Computed values

r2SCAN+D3(BJ) gives rhombohedral GaAsO₃ [No. 160] a lowest optical phonon at the zone centre (negative if imaginary) of 218.0 cm⁻¹, a mean electronic relative permittivity of 3.843, a long-wavelength refractive index (mean over directions) of 1.960 and a birefringence (extraordinary less ordinary index) of -0.059.
r²SCAN predicts that CoNiP [P4/nmm] has a lowest optical phonon at the zone centre (negative if imaginary) of 97.07 cm⁻¹.
rVV10 predicts that orthorhombic C₄H₆I₂N₂Zn [No. 63] has a lowest optical phonon at the zone centre (negative if imaginary) of -164.0 cm⁻¹.
HSE12 gives SrPb2Te3 [P-3m1] a lowest optical phonon at the zone centre (negative if imaginary) of 37.41 cm⁻¹.
GGA-PBEsol gives tetragonal CdPb₄SeTe₄ [No. 139] a lowest optical phonon at the zone centre (negative if imaginary) of -74.00 cm⁻¹, an onset of strong absorption (10 per μm) of 1.168 eV, a reflectance at 589 nm of 67.38 %, a refractive index at 589 nm of 4.665, an extinction coefficient at 589 nm of 5.011 and a refractive index at 193 nm of 1.412.
EAM (force field) predicts that rhombohedral PdCo₄Fe₂ [No. 160] has a lowest optical phonon at the zone centre (negative if imaginary) of 48.19 cm⁻¹.
HSE gives MnCoLi2 [P4/mmm] (remark: doubtful) a lowest optical phonon at the zone centre (negative if imaginary) of 149.0 cm⁻¹.
PET-OMAD-S (machine-learned potential) gives monoclinic Y₂SrSe₄ [No. 10] a lowest optical phonon at the zone centre (negative if imaginary) of 60.56 cm⁻¹.
GGA-PBEsol predicts that tetragonal InPd₅Zr [No. 123] has a lowest optical phonon at the zone centre (negative if imaginary) of 105.7 cm⁻¹.
PET-MAD-S 1.6 (machine-learned potential) predicts that monoclinic BiAg₄ [No. 12] has a lowest optical phonon at the zone centre (negative if imaginary) of 60.96 cm⁻¹.
MACE-MPA-0 (machine-learned potential) gives hexagonal Zn₂PtGe [No. 194] a lowest optical phonon at the zone centre (negative if imaginary) of 45.01 cm⁻¹.
PET-MAD-S 1.6 (machine-learned potential) gives monoclinic Nb₂Hf₃C₄ [No. 12] a lowest optical phonon at the zone centre (negative if imaginary) of 123.8 cm⁻¹.
GGA-PBEsol predicts that tetragonal SnPb₄STe₄ [No. 139] has a lowest optical phonon at the zone centre (negative if imaginary) of -119.8 cm⁻¹.
GGA-PBEsol gives monoclinic indium disilicate [No. 12] a lowest optical phonon at the zone centre (negative if imaginary) of 106.9 cm⁻¹, a mean electronic relative permittivity of 3.469 and a long-wavelength refractive index (mean over directions) of 1.863.
EAM (force field) predicts that monoclinic Ag₈TaZr [No. 12] has a lowest optical phonon at the zone centre (negative if imaginary) of 11.01 cm⁻¹.
r²SCAN gives β-iron(III) oxide a lowest optical phonon at the zone centre (negative if imaginary) of 135.3 cm⁻¹.
SevenNet-0 (machine-learned potential) predicts that monoclinic PtAg₇ [No. 12] has a lowest optical phonon at the zone centre (negative if imaginary) of 43.95 cm⁻¹.
GGA-PBEsol predicts that orthorhombic NiTiSi₂ [No. 63] has a lowest optical phonon at the zone centre (negative if imaginary) of 117.0 cm⁻¹.
GGA-PBEsol gives orthorhombic MgGaZn₂ [No. 51] a lowest optical phonon at the zone centre (negative if imaginary) of 75.32 cm⁻¹.
GGA-PBEsol predicts that Ti6Al2O [P-3m1] has a lowest optical phonon at the zone centre (negative if imaginary) of 82.19 cm⁻¹, a reflectance at 589 nm of 55.38 %, a refractive index at 589 nm of 3.052, an extinction coefficient at 589 nm of 3.307, a refractive index at 193 nm of 1.565 and an extinction coefficient at 193 nm of 1.904.
MACE-MPA-0 (machine-learned potential) predicts that V8CrMn [C2/m] has a lowest optical phonon at the zone centre (negative if imaginary) of 154.8 cm⁻¹.
PET-OMat-S (machine-learned potential) gives monoclinic Mo₂Ti₄ZrHfC₆ [No. 6] a lowest optical phonon at the zone centre (negative if imaginary) of 99.84 cm⁻¹.
MACE-MPA-0 (machine-learned potential) predicts that tetragonal Zn₂AuTi [No. 123] has a lowest optical phonon at the zone centre (negative if imaginary) of 57.59 cm⁻¹.
r²SCAN gives orthorhombic GaCoLaSi [No. 63] a lowest optical phonon at the zone centre (negative if imaginary) of -49.92 cm⁻¹.